* monoclinic Ag3 Au7 Zn2 [P2/m]: DFT (r2SCAN) mean Bader effective charge Q$_B$ of Ag 0.19 e, mean Bader effective charge Q$_B$ of Au -0.24 e, mean Bader effective charge Q$_B$ of Zn 0.53 e
* tetragonal C1 In1 Mo1 Sc2 [P4/mmm]: DFT (r2SCAN) mean Bader effective charge Q$_B$ of Sc 1.55 e, mean Bader effective charge Q$_B$ of Mo 0.18 e, mean Bader effective charge Q$_B$ of In -1.26 e, mean Bader effective charge Q$_B$ of C -2.03 e
* tetragonal N5 Zr4 [I4/m]: DFT (r2SCAN) mean Bader effective charge Q$_B$ of Zr 2.24 e, mean Bader effective charge Q$_B$ of N -1.79 e
* monoclinic Ca3 Cu1 Ni1 [P2$_1$/m]: DFT (r2SCAN) mean Bader effective charge Q$_B$ of Ca 1.21 e, mean Bader effective charge Q$_B$ of Ni -1.45 e, mean Bader effective charge Q$_B$ of Cu -2.19 e